Calculated properties

- Tl2VSCl5 (I4mm), +3% biaxial strain in the (001) plane: HSE12 calculated Eg^dir 2.494 eV